First-principles data

Calculations on the reaction Ru(tmm)(CO)3 → Ru(tmm)(CO)2* + CO* (and then CO leaves to the gas; Ru(tmm)(CO)3 = tricarbonyl(trimethylenemethane)ruthenium) on Cu(100), with half a layer of Cl in fourfold hollows (c(2×2)) (1.01 nm² cell, gas at 10 Pa) with transition-state theory on r2SCAN+rVV10 (remark: not checked against measurements) yield an Arrhenius activation energy for product desorption into the gas phase at 250 °C of 0.74 eV, a base-10 logarithm of the Arrhenius A factor for release of the gaseous product from the surface, in s⁻¹, at 250 °C of 15.7 and a log10(k_des/s⁻¹) of the gaseous product at 250 °C of 8.6.